{"compound": "NbTiLaKO6", "space_group": "F-43m, #216", "system": "+0.8% [111] uniaxial strain", "method": "DFT-PBEsol", "calculated energy gap [eV]": 0.0}
{"compound": "ordered Hf0.75Zr0.25O2", "space_group": "Pmm2, #25", "method": "HSE06@PBE", "calculated energy gap [eV]": 6.4}